{"compound": "LaAgCuGe2", "space_group": "I-4m2", "method": "DFT (PBEsol)", "volume [Å³/atom]": 19.0}
{"compound": "BaSrGa2F10", "space_group": "C2", "method": "SevenNet-l3i5 (machine-learned potential)", "volume [Å³/atom]": 17.1}
{"compound": "RuCoNi", "space_group": "Pmm2", "method": "MACE-MPA-0 (machine-learned potential)", "volume [Å³/atom]": 12.1}
{"compound": "SrCaHgAs₂", "space_group": "Cmc2₁", "method": "MACE-MPA-0 (machine-learned potential)", "volume [Å³/atom]": 27.2}
{"compound": "Sr₂RhAgN", "space_group": "P4/mmm", "method": "DFT (r2SCAN)", "volume [Å³/atom]": 22.2}
{"compound": "MoCu₄Ni₃", "space_group": "Pmm2", "method": "DFT (PBEsol)", "volume [Å³/atom]": 11.6}
{"compound": "Hf₆InPb", "space_group": "P6̄m2", "method": "DFT (PBEsol)", "volume [Å³/atom]": 21.2}
{"compound": "Sr₄O₃", "space_group": "P4̄3m", "method": "AM05", "volume [Å³/atom]": 25.8}
{"compound": "Nb₅Mo₄Fe", "space_group": "P4/mmm", "method": "DFT (PBEsol)", "volume [Å³/atom]": 15.9}
{"compound": "Ba₄Mg₅La", "space_group": "P4/mmm", "method": "DFT (r2SCAN)", "volume [Å³/atom]": 39.6}
{"compound": "IrIn₂O₆", "space_group": "Pnnm", "method": "MACE-MPA-0 (machine-learned potential)", "volume [Å³/atom]": 13.8}
{"compound": "perovskite CaCrO₃", "method": "DFT (PBEsol)", "remark": "not the ground state", "volume [Å³/atom]": 10.3}